Simulation summary

With r²SCAN, we obtain for TaW4Ge4 (space group I4/m) a mass per unit volume of 13.29 g/cm^3, a cohesive energy Ec of 6.11 eV atom⁻¹ and a N(EF) of 0.282 per eV per atom.
Calculations on KLaTe4 (space group P4/nbm) with HSE06 yield a computed minimum direct band gap of 1.85 eV.